* BiRb2CsF6 (R3, No. 146), -1% biaxial strain in the (0001) plane: r2SCAN energy relative to the unstrained cell 0.684 meV/atom, mean in-plane stress, positive in tension -0.455 GPa